Simulation summary

Compound	Case	Theory	Remark	Result
amorphous Si₃N₄ with 4.3 NH₂ and 4.3 NH per 100 Å² of surface	reaction [C2H3O2]* + Ru(C6H6)(chd) → [C2H3O2]Ru(C6H6)* + chd (Ru(C6H6)(chd) = (benzene)(1,3-cyclohexadiene)ruthenium) at a full inhibitor layer of acetic acid (bound by AcOH + NH2* → C2H3O2* + NH3; 4.3 per nm²), at a gas pressure of 10 Pa, in a 1.16 nm² simulation cell	transition-state theory on HSE06-D3(BJ)//r2SCAN+rVV10	not checked against measurements; from a constrained structure, not a true saddle; its edge-sharing tetrahedra may be unusually reactive; one patch of a glass that a learned potential made; the slab has a lower form; the true top may be higher; with estimated vibrations	Arrhenius activation energy of the reaction from the adsorbed state (250 °C) 3.60 eV; log10 of the rate constant of the reaction from the adsorbed state in s⁻¹ (250 °C) -21.4; log10 of the reaction probability per collision (250 °C) -32.3
clean (100) surface of TiN	reaction AlHMe2 → C2H6Al* + H* (by C-H scission, on the surface's metal atoms; AlHMe2 = hydridodimethylaluminium), at a gas pressure of 10 Pa, in a 1.16 nm² simulation cell	transition-state theory on optB88-vdW//r2SCAN+rVV10	r2SCAN+rVV10 missed its lab check on sticking probabilities	Arrhenius activation energy of the reaction from the adsorbed state (250 °C) 1.70 eV; log10 of the rate constant of the reaction from the adsorbed state in s⁻¹ (250 °C) -3.9; log10 of the reverse rate constant in s⁻¹ (250 °C) 6.5; log10 of the reaction probability per collision (250 °C) -1.9
clean (110) facet of W	reaction AlEt3 → C6H14Al* + H* (by C-H scission; AlEt3 = triethylaluminium) at a full inhibitor layer of (dimethylamino)trimethylsilane (bound by SiMe3(NMe2) → SiC5H14N* + ½ H2; 2.0 per nm²), at a gas pressure of 10 Pa, in a 1.48 nm² simulation cell	transition-state theory on rev-vdW-DF2//r2SCAN+rVV10	not checked against measurements; from a constrained structure, not a true saddle; the top may be a constrained point on the way into the layer; with estimated vibrations	Arrhenius activation energy of the reaction from the adsorbed state (250 °C) 0.86 eV; log10 of the rate constant of the reaction from the adsorbed state in s⁻¹ (250 °C) 3.8; log10 of the reverse rate constant in s⁻¹ (250 °C) 2.7; log10 of the reaction probability per collision (250 °C) -9.2
amorphous HfO₂ with 6.7 OH per 100 Å² of surface	reaction [C4H9S]* + MoCl5 → Cl* + [C4H9S]MoCl4 at a full inhibitor layer of butanethiol (bound by BuSH + OH* → C4H9S* + H2O; 3.3 per nm²), at a gas pressure of 10 Pa, in a 1.19 nm² simulation cell	transition-state theory on HSE06-D3(BJ)//r2SCAN+rVV10	not checked against measurements; an unconfirmed saddle; one patch of a glass that a learned potential made; with estimated vibrations	Arrhenius activation energy of the reaction from the adsorbed state (400 °C) 0.48 eV; log10 of the rate constant of the reaction from the adsorbed state in s⁻¹ (400 °C) 9.6; log10 of the reaction probability per collision (400 °C) 0.0